Task: estimate the GGA-PBEsol result for the (112̄0) surface plane of Ag₂Al₄CuIr (space group P3m1, No. 156) (4.2 Å thick).
Answer: surface energy per unit area 1.4 J/m²

Q: What does LDA give for NaO₉Sr₂Ta₃ (space group P3̄m1, No. 164)?
A: The DOS within ~0.4 eV of E_F is 0.189 states/eV per atom.